WS8Cl6 in P-1 was studied in r²SCAN+rVV10, where its occupation n_5d per W atom equals 4.2, its occupation n_3p per S atom equals 4.1, its occupation n_3p per Cl atom equals 5.2 and its mean energy of the filled chlorine 3p states measured from the valence band edge equals -3.16 eV.
Within r²SCAN, ZrTiGa in P63/mmc is found to have an EFG Vzz (Zr) of 2.72 ×10²¹ V/m², a (Vxx − Vyy)/Vzz at the Zr site of 0.00, a Zr quadrupolar coupling constant CQ (absolute value) of 11.6 MHz, a highest Zr NQR frequency of 3.47 MHz, an EFG Vzz (Ti) of 4.78 ×10²¹ V/m² and a (Vxx − Vyy)/Vzz at the Ti site of 0.00.
Within r²SCAN, BiIrAs in P21/c is found to have an enthalpy of formation of -0.3 eV/atom.
Within r²SCAN+U, VCeNa2O4 in P2/m is found to have an effective hole mass 14° away from the [10−1] direction of 8.5 m_e, an effective mass of holes in the b direction of 14 m_e and an effective hole mass 11° away from the [101] direction of 19 m_e.